Calculated properties

crystal & space group & case & functional & result \\
\hline
HfZr2TiN4 & P3m1 & Ta substituting for Zr (site 2 of 2), 1 in 8 & AM05 & density of states within about 0.4 eV of the Fermi level 0.310 states/eV per atom \\
LuWO$_{4}$Cl & P$\bar{1}$ & F$_{\mathrm{Cl}}$ center, substitution level 1/4 & r2SCAN & calculated widest gap near the Fermi level 3.818 eV; calculated gap between filled and empty levels 3.818 eV \\
Ti$_{3}$Ru & P4/mmm & - & WC & density of states within about 0.2 eV of the Fermi level 1.280 states/eV per atom; mean Fermi velocity 2.765 10⁵ m/s \\
La$_{2}$NiS & Cmcm & - & HSE06 & calculated band gap 0.00 eV \\